Formula  Case  Functional  Remark  Result
gaseous WFCl⁻  quartet, anion of: chlorofluorotungsten  ωB97M-V//ωB97X-D3(BJ)  a ground state's spin is unsure  E(sextet) − E(quartet) 0.51 eV
the gas-phase dissociation MgBr⁺ → Mg⁺ + Br  -  ωB97M-V//ωB97X-D3(BJ)  not checked against measurements  D(0 K) 2.55 eV
Cu_3 cluster on Ru(0001) with a 1/4 ML (2×2) O overlayer in hcp hollow sites  lowest form found, unreacted with the surface  RPBE  the same calculation in r2SCAN+rVV10 missed its lab check  E$_b$ = [n E$_{adatom}$/slab − E$_{cluster}$/slab − (n − 1) E$_{slab}$]/n 0.16 eV; adatom detachment energy (one atom, final state an isolated adatom) 0.36 eV; formation energy per metal atom (reference: bulk metal) 0.57 eV; average binding energy per atom of the supported cluster, free-atom reference (positive = bound) 2.47 eV
β-Si3N4(0001) with 6.0 NH2 and 6.0 NH per nm²  gain peak (mostly the antisymmetric deformation of CH3 bonded to Si) in the infrared difference spectrum (after less before, reacting groups only, field normal to the surface, 20 cm-1 line width) of the step N-H* + SiMe3Cl → N-SiMe2Cl* + CH4, 1.5 nm² cell  r2SCAN+rVV10  such values missed their lab check in r2SCAN+rVV10; the product may have lower forms  ν̃_harm 1446 cm⁻¹